substitutional Ti on Si sites at the WSi2(110)/TaN(0001) interface (tetragonal WSi2, Ta-terminated WC-type TaN), areal solute density 1/0.71 nm⁻², commensurate 4:9 surface cells, θ = 0.2°, ε(TaN) = 3.1%, 2.3% by r²SCAN (remark: not checked against measurements; an idealized interface, with no sites tried inside the TaN; the host has moments that may be an artifact; the conductor would break within itself first) → free-surface segregation energy (substitutional, bulk WSi2 reference, solute on the WSi2 fracture face, negative = binding) -1.76 eV
B substituting for Si at the coincidence interface of tetragonal WSi2(110) with N-terminated TiN(111), one solute atom per 0.71 nm², matched at 4:9 surface cells, rotated by 0.2°, TiN strained by 1.2% and 0.4% by r²SCAN (remark: not checked against measurements; an idealized interface, with no sites tried inside the TiN; the fracture surfaces are metastable) → free-surface segregation energy E_seg^FS (solute on the TiN fracture surface, referenced to a substitutional site in bulk WSi2, negative if bound) -1.87 eV